First-principles data

HSE06 ΔSCF on r²SCAN+rVV10 geometries predicts that an N atom (in C11H24N3Zr; bonded to H, 2 C and Zr) of reacted ZrCp(NMe2)3 (turned into C11H24N3Zr (with H from the slab, on O)) on (001)-oriented anatase TiO2 after surface hydroxylation (4.7 × 10¹⁴ terminal OH groups/cm²) (surface coverage 0.78 nm⁻²) (remark: not checked against measurements; the real surface's full reconstruction is left out; other products may be lower) has a core-level N 1s binding-energy shift (relative to N bonded to 2 C and Zr in gaseous ZrCp(NMe2)3, a mean over 3 such atoms) of 2.36 eV.
PBEsol ΔSCF on r²SCAN+rVV10 geometries predicts that an N atom (bonded to 2 C and Hf, and to Pd of the surface; one of 2 alike) of intact adsorbed Hf(NMe2)4 on adsorbate-free Pd (111) facet (surface coverage 0.95 nm⁻²) (remark: its lab check passed, but had no case like this) has a core-level N 1s binding energy (from the Fermi level, calibrated to one measured line) of 397.93 eV.